- Ne (space group Im-3m): DFT-LDA (remark: doubtful) directionally averaged hole effective mass (harmonic mean) 3.638 m₀
- Rh-Co-In compound Rh₂CoIn (space group I4/mmm): r²SCAN (remark: doubtful: the cell isn't fully relaxed) elastic stiffness constant C12 136.7 GPa, elastic stiffness constant C13 155.4 GPa, elastic stiffness constant C33 244.4 GPa, elastic stiffness constant C44 94.56 GPa, largest atomic spin magnetic moment 2.227 μB, ν_VRH 0.337
- Mn-Ag-Ga compound MnAgGa₂ (space group P4/mmm): WC cell volume per atom 15 Å³/atom
- Pd4Ni4Pt (space group I4/mmm): HSE net spin moment 0.6 μ_B/atom